First-principles data

hexagonal NbMoS2Se2 (P-6m2) by r2SCAN+rVV10 (remark: without LO-TO splitting) => ω_max(Γ) 399 cm⁻¹